First-principles data

We ran r2SCAN+rVV10 on ordered SnTe₀.₂₅Se₀.₇₅ (Pm, monoclinic) and found that its theoretical direct gap E_g^dir is 1.01 eV.

We ran r2SCAN+rVV10 on sodium phosphanide (C2/c, monoclinic) and found that its modulus of rigidity (G) is 8 GPa and its Young modulus is 22 GPa.

When PbCuO2Cl (Cmcm) is calculated with r2SCAN+rVV10, the E_f is -1.07 eV atom⁻¹.

When CuInO₃SSr₂ (P4/nmm, tetragonal) is calculated with r2SCAN meta-GGA, the E_f is -2.05 eV atom⁻¹.

When the (101) strontium metaniobate surface (P2₁/c, monoclinic) is calculated with r2SCAN meta-GGA, the specific surface energy is 1.00 J/m².

We ran RPBE on the (110) full-Heusler Pd₂SnTi surface and found that its carbon adsorption energy calculated with the RPBE functional is 1.951 eV, its RPBE-calculated adsorption energy E_ads for CH₃ is 0.42 eV and its E_ads(C) − E_ads(CH₃) (RPBE) is 1.53 eV.

We ran r2SCAN meta-GGA on the (100) surface of HfSiO4 (I41/amd) and found that its cation-site H₂O adsorption energy is -1.11 eV, its cation-site CO adsorption energy is -0.50 eV and its cation-site adsorption energy of CO relative to that of H₂O is 0.61 eV.

When the (112) Bi₂KSr surface (P4/mmm, tetragonal) is calculated with r2SCAN meta-GGA, the specific surface energy is 0.32 J/m².